| Crystal | Case | Theory | Remark | Result |
|---|---|---|---|---|
| amorphous In-Ga-Zn oxide (In:Ga:Zn = 4:2:3) | O atom (neighbours Ga at 1.84 Å (which has 4 O), Zn at 1.87 Å (4 O), In at 2.09 Å (6 O)), defect-free, quenched sample 2, 1 eV broadening, energy scale calibrated to ZnO's measured peak | r²SCAN with half a core hole | such values missed their lab check; a learned potential made the glass | onset of the O K-edge absorption (where the cross-section reaches 0.25 Mb) 532.19 eV; centroid of the O K-edge absorption (over 528 to 548 eV) 539.00 eV; peak energy of the O K-edge absorption (1st of 2 peaks) 535.9 eV; peak energy of the O K-edge absorption (2nd of 2 peaks) 538.6 eV |
| gas-phase reaction BiMe2(NH2) → BiMe2 + NH2 | - | a collision-limit estimate on r²SCAN-D4//PBE0-D3(BJ) | not checked against measurements | log10 of an upper bound on the high-pressure rate constant in s⁻¹ (200 °C) -6.7; log10 of an upper bound on the high-pressure rate constant in s⁻¹ (300 °C) -2.5; log10 of an upper bound on the high-pressure rate constant in s⁻¹ (400 °C) 0.4 |
| the aqueous cleavage of the Si-O bond of SiF3-OSiH3 (a cluster model of SiO2) by water (helped by F⁻) | 3 further explicit waters, etchant at 1 mol/L, associative path | LC-ωPBE-D3(BJ)/SMD//B3LYP-D4 | this method missed its lab check | Gibbs energy barrier at 25 °C (largest rise from the reactants or any minimum reached first) 57.6 kJ/mol; log10 of the Eyring rate per bond in s⁻¹ (25 °C, 1 mol/L of etchant) 2.7 |
| Mo-doped polar orthorhombic (Pca2_1) ZrO<sub>2</sub> with Mo on 12.5% of the cation sites and compensating vacancies on 6.25% of the cation sites | unstressed, one Zr<sub>26</sub>Mo<sub>4</sub>O<sub>64</sub> special quasi-random structure, single-domain, long axis labelled 1, positive 3 along the polarization relative to the fluorite parent phase | LDA | not checked against measurements | elastic constant C11 270 GPa; elastic constant C22 318 GPa; elastic constant C33 326 GPa; elastic constant C23 116 GPa; elastic constant C13 93 GPa; elastic constant C12 117 GPa |
| a-InGaZnO (In:Ga:Zn = 1:1:2) | Ga atom (bonded to 5 O; 2.50 Å from the defect) at an O vacancy (charge 0; the missing O was bonded to 1 In, 1 Ga and 2 Zn; nearest metals Zn at 1.6 Å, In at 1.9 Å, Zn at 2.3 Å, Ga at 2.5 Å and Zn at 3.2 Å) | HSE06 on r²SCAN geometries | such values missed their lab check; a learned potential made the glass; it may ionize in a larger cell; includes a lasting rearrangement of the glass | quadrupole coupling C_Q of ⁷¹Ga 25.8 MHz |
| the reaction CH3NH* → CH3* + NH* on Ru(10-15) | - | rev-vdW-DF2 | not checked against measurements | reaction energy (each species adsorbed separately) -0.45 eV |
| Al(iBu)3 adsorbed on α-cristobalite SiO2(101) with 4.9 single silanols per nm² | molecularly adsorbed at 0.61 per nm² | HSE06-D3//r²SCAN+rVV10 | the same calculation in r2SCAN+rVV10 missed its lab check | adsorption energy (negative if bound) -1.51 eV |
| 7 at.% F-doped silica glass (SiOF) modeled as Si<sub>36</sub>F<sub>8</sub>O<sub>68</sub> | one Xe atom, lowest-energy solute site in one amorphous cell, centred 3.61 Å from the nearest atom of the solute-free host, minimum solute–host separation r(Xe–F) = 3.64 Å | PBE0-D3(BJ) on r²SCAN+rVV10 geometries | not checked against measurements; the glass is a bond-switching model | solution energy (from the free gas, negative if bound) -0.43 eV |